DFT results

Cs2ZnF5 in P4/mmm / MS-B86bl / density of states within about 0.4 eV of the Fermi level 0.607 states/eV per atom